DFT results

hybrid DFT (HSE06) predicts that SnRh₆Mg₅ (space group Cmmm, No. 65) has a calculated electronic band gap of 0.00 eV.
r²SCAN+rVV10 gives Ga(NO2)(NO3)4 (space group I-4) a pressure coefficient of the band gap dE_g/dP of 166 meV/GPa, a calculated slope of E_g versus the natural logarithm of volume of -2.53 eV, a calculated direct band gap deformation potential ∂E_g,dir/∂ln V of -2.58 eV and a bulk modulus B of 15.2 GPa.
DFT (r2SCAN) gives Ir₂Mg₂SrB (space group P4/mmm, No. 123) a calculated band gap in the presence of spin-orbit coupling of 0.00 eV.
r²SCAN shifted to the HSE06 gap gives platinous sulfide (PtS) (space group P4₂/mmc, No. 131) an ordinary-ray index of refraction at a wavelength of 589 nm of 3.44 and a RI at 589 nm (along c) of 4.33.
DFT (r2SCAN) gives InNi₃Te₂ (space group I4/mmm, No. 139) a net magnetization of 0.16 μB/atom.
DFT (r2SCAN) predicts that UFe2Si2 (space group I4/mmm) has an electronic density of states at the Fermi level N(E_F) of 0.48 per eV per atom.
DFT (r2SCAN) predicts that Pd₈AsS₂ (space group C2/m, No. 12) has a bulk resistivity times mean free path along the axis where the product is largest of 30.7 ×10⁻¹⁶ Ω m².
DFT (r2SCAN) gives InZn₂Sr₆ (space group Immm, No. 71) a mean Bader effective charge Q_B of Sr of 1.07 e, a mean Bader effective charge Q_B of Zn of -1.80 e and a mean Bader effective charge Q_B of In of -2.55 e.
DFT (r2SCAN) predicts that Hf9Re4Si (space group P63/mmc) has a Fermi-level DOS projected onto Hf 5d orbitals (per eV per Hf atom) of 0.62, a Fermi-level DOS projected onto Re 5d orbitals (per eV per Re atom) of 0.44 and a Fermi-level DOS projected onto Si 3p orbitals (per eV per Si atom) of 0.085.
DFT (r2SCAN) gives Sc3MgIr2 (space group P4/mmm) a 450 nm reflectance of 42 %, a 550 nm reflectance of 47 %, a 633 nm reflectance of 53 % and a 650 nm reflectance of 54 %.
r²SCAN+rVV10 gives N₂H₈ReCl₆ (space group Fm-3m, No. 225) an average QTAIM atomic volume of N of 14.7 Å^3, an average QTAIM atomic volume of H of 2.8 Å^3, an average QTAIM atomic volume of Re of 13.2 Å^3 and an average QTAIM atomic volume of Cl of 28.0 Å^3.
r²SCAN+rVV10 gives C₁₉H₁₇NaO₁₉Zn₃ (space group P1, No. 1) a volume of 9.7 Å³ per atom.
DFT (r2SCAN) gives ZnTi₃ (space group Pmmn, No. 59) a bare plasma frequency ω_pl of 1.97 eV, a v_F,rms of 1.96 ×10⁵ m/s, a ρ_0 × λ of 26.6 ×10⁻¹⁶ Ω m², a lowest free-carrier plasma energy of 1.71 eV, a plasma frequency along the direction where it is highest of 2.21 eV and a ρλ product along the best axis of 23.2 ×10⁻¹⁶ Ω m².
DFT (r2SCAN) gives MgIr3 (space group Imm2) an elastic constant C11 of 511 GPa, an elastic constant C12 of 130 GPa, an elastic constant C13 of 169 GPa, an elastic constant C22 of 512 GPa, an elastic constant C23 of 176 GPa and an elastic constant C33 of 462 GPa.
DFT (r2SCAN) gives Ti2Co4GaGe (space group R-3m) a formation energy of -0.50 eV atom⁻¹.
DFT (r2SCAN) gives Al₃Cu₂Ca (space group P6/mmm, No. 191) a bare plasma frequency ω_pl of 5.51 eV, a v_F,rms of 8.90 ×10⁵ m/s, a ρ_0 × λ of 15.0 ×10⁻¹⁶ Ω m², a lowest free-carrier plasma energy of 5.36 eV, a plasma frequency along the direction where it is highest of 5.58 eV and a ρλ product along the best axis of 14.7 ×10⁻¹⁶ Ω m².